Computed values

crystal  case  functional  remark  mean Born effective charge of La along a [e]  mean Born effective charge of La along b [e]  mean Born effective charge of La along c [e]  mean Born effective charge of Lu along a [e]  mean Born effective charge of Lu along b [e]  mean Born effective charge of Lu along c [e]
perovskite-phase LaLuO3  (111) epilayer with +2% biaxial strain, sp. gr. P21/c, pseudocubic a ≤ b ≤ c  PBEsol on r²SCAN+rVV10 geometries  not checked against measurements  4.30  4.30  3.77  3.83  3.83  3.80